First-principles data

DFT-HSE06 gives a Mg_La center in SrLaSbTe [R3m] a (0/−) thermodynamic transition level above the valence band edge of 0.03 eV and a (0/−) thermodynamic transition level below the conduction band edge of 0.89 eV.
DFT-HSE06 gives a H_i center in SrLaInO4 [Pca21] a (+/−) thermodynamic transition level above the valence band edge of 3.21 eV and a (+/−) thermodynamic transition level below the conduction band edge of 1.10 eV.
DD-RSH-CAM predicts that Nb on Sn's site in SnNb2O6 [C2/c] (remark: further charges may be stable) has a (3+/2+) thermodynamic transition level above the valence band edge of 1.10 eV, a (3+/2+) thermodynamic transition level below the conduction band edge of 1.72 eV, a (2+/+) thermodynamic transition level above the valence band edge of 1.75 eV and a (2+/+) thermodynamic transition level below the conduction band edge of 1.08 eV.
r2SCAN with HSE06 band edges gives S vacancy in Sr2ZnS3 [Pnma] (site 4c at 0.37 0.25 0.57) (remark: further charges may be stable) a (2+/+) thermodynamic transition level above the valence band edge of 1.76 eV, a (2+/+) thermodynamic transition level below the conduction band edge of 1.62 eV, a (+/0) thermodynamic transition level above the valence band edge of 1.86 eV and a (+/0) thermodynamic transition level below the conduction band edge of 1.52 eV.
r2SCAN with HSE06 band edges predicts that a Va_O center in BaTeO3 [P21/m] (reduced coordinates (0.85, 0.25, 0.89), position 2e) has a (2+/0) thermodynamic transition level above the valence band edge of 1.95 eV, a (2+/0) thermodynamic transition level below the conduction band edge of 1.95 eV, a (0/−) thermodynamic transition level above the valence band edge of 3.45 eV and a (0/−) thermodynamic transition level below the conduction band edge of 0.45 eV.
DFT-r2SCAN predicts that Ge on Ga's site next to interstitial H in beta-Ga2O3 [C2/m] has a (2+/0) thermodynamic transition level above the valence band edge of 2.83 eV.
r2SCAN with HSE06 band edges gives a Mg_Bi center in low-temperature monoclinic BiPO4 (remark: further charges may be stable) a (0/−) thermodynamic transition level above the valence band edge of 1.02 eV and a (0/−) thermodynamic transition level below the conduction band edge of 4.31 eV.
DFT-HSE06 predicts that Si on Hf's site next to a vacancy of Hf in HfSiO4 [I41/amd] (remark: the host may rearrange around Si_Hf–v_Hf(+3); the host may rearrange around Si_Hf–v_Hf(+2)) has a (3+/2+) thermodynamic transition level above the valence band edge of 0.42 eV and a (3+/2+) thermodynamic transition level below the conduction band edge of 6.82 eV.